First-principles data

Task: estimate the r²SCAN result for grain-boundary diffusion of B along the (11$\bar{2}$3)[1$\bar{1}$00] symmetric tilt boundary of hcp Ru (remark: this method missed its lab check).
Answer: relative energy of substitutional B, referenced to the most stable B state there 1.30 eV and excess energy of B on an interstitial site over the most favorable B configuration there 0.00 eV

Q: What does RPBE give for B migration along the Ti-terminated Ir(111)/TiN(111) coincidence interface (lattices matched 16:13 by surface cells, in-plane rotation 13.9°, TiN lattice strained to fit by 0.8% and 0.8%) (remark: the same calculation in r2SCAN missed its lab check; an idealized interface)?
A: The relative energy of substitutional B, referenced to the most stable B state there is 0.89 eV and the excess energy of B on an interstitial site over the most favorable B configuration there is 0.00 eV.

Q: What does r²SCAN give for B transport along the coincidence interface of Cu(111) with β-Si$_3$N$_4$(0001) (lattices matched 9:1 by surface cells, in-plane rotation 0°, Si$_3$N$_4$ lattice strained to fit by -0.3% and -0.3%) (remark: this method missed its lab check; an idealized interface)?
A: The relative energy of substitutional B, referenced to the most stable B state there is 0.11 eV and the excess energy of B on an interstitial site over the most favorable B configuration there is 0.00 eV.

Q: What does GGA-PBEsol give for B diffusion along the Σ13 (431)[-111] symmetric tilt grain boundary in bcc Mo (remark: the same calculation in r2SCAN missed its lab check)?
A: The relative energy of substitutional B, referenced to the most stable B state there is 1.03 eV and the excess energy of B on an interstitial site over the most favorable B configuration there is 0.00 eV.

Q: What does r²SCAN give for B diffusion along the Σ5 (001) twist grain boundary in bcc W (remark: this method missed its lab check)?
A: The relative energy of substitutional B, referenced to the most stable B state there is 1.79 eV and the excess energy of B on an interstitial site over the most favorable B configuration there is 0.00 eV.